Computed values

Within optB88-vdW//rev-vdW-DF2, the reaction Rh(acac)(CO)2* + O* → Rh(CO)2* + CH3C(O)2CHC(CH3)O* on Rh(211) precovered with 7.9 O per nm² (1.78 nm² cell, acac: acetylacetonate) (remark: the same calculation in rev-vdW-DF2 missed its lab check on clean surfaces' barriers; the surface itself rearranges; the layer rearranges into a higher form than its reference, and a lower one may exist; the barrier may be too low, as DFT didn't follow the whole path; DFT didn't follow the whole path) is found to have an activation barrier with respect to the separately adsorbed reactants of 1.51 eV.

the reaction cyclo[C(CH2CH3)(O)CHCHCHCH]* + O* → cyclo[C(CH2CH3)(O)CHCCHCH]* + OH* on Ir(100) was studied in rev-vdW-DF2 (remark: this method missed its lab check; the barrier may be too low, as DFT didn't follow the whole path), where its activation barrier with respect to the separately adsorbed reactants equals 1.28 eV.

Within r2SCAN+rVV10//rev-vdW-DF2, the ALD surface step MoO2F2* + B* → MoO2F* + BF* on Mo(110) with 23.2 nm⁻² of preadsorbed B (slab area 1.12 × 10⁻¹⁴ cm² per cell) (remark: the same calculation in rev-vdW-DF2 missed its lab check on clean surfaces' barriers) is found to have an activation barrier with respect to the separately adsorbed reactants of 1.19 eV and a change in apparent activation energy relative to the clean surface, both measured from the gas phase of 2.32 eV.